Within r²SCAN, Ti6TaNb [Pmm2] (1 + 1 superlattice) is found to have a Ta–neighbour distance averaged over the 12 closest atoms of 2.918 Å.
Within r²SCAN, TaNbRu2Co2Pt2 [Pmmm] (2 + 2 superlattice) is found to have a Ta–neighbour distance averaged over the 12 closest atoms of 2.704 Å.